Simulation summary

Compound; Space group; Case; Method; Remark; Distance between the Si-Si neighbours that the load stretches most (at 60% tensile strain) [Å]; Distance between the Si-Si neighbours that the load stretches most (at 62.5% tensile strain) [Å]; Distance between the Si-Si neighbours that the load stretches most (at 65% tensile strain) [Å]; Distance between the Si-Si neighbours that the load stretches most (at 67.5% tensile strain) [Å]; Distance between the Si-Si neighbours that the load stretches most (at 70% tensile strain) [Å]
cobalt silicide (CoSi2); Fm-3m, cubic; fluorite structure, [100] tension at a constant hydrostatic pressure of 8 GPa, other stress components relaxed, stress and strain relative to the hydrostatic state; r2SCAN; "run without spin, though a magnetic state lies lower at the highest stress; past the first instability in r2SCAN"; 4.198; 4.263; 4.329; 4.395; 4.460